tetragonal Cu2 Sb2 Sr1(100) slab in P4/nmm, 9.0 Å thick
functional: r²SCAN+D4
remark: doubtful
density of states within about 0.2 eV of the Fermi level: 0.392 states/eV per atom